Calculated properties

1. tetragonal Ce2BiN2 in I4/mmm: DFT-PBEsol Ce 4f⁰ weight in the Kondo model 50 %, log10 of the Kondo temperature TK in K 4.3, 4f hybridization strength averaged over the 3 eV below the Fermi level 467 meV